Calculated properties

GGA-PBEsol run on Ga6AsSb5 (Pm) finished: Ga-site bond length averaged over the 4 nearest neighbours = 2.617 Å
GGA-PBE run on Co8GeP5 (Cmcm) finished: maximum local spin moment = 0.040 μ_B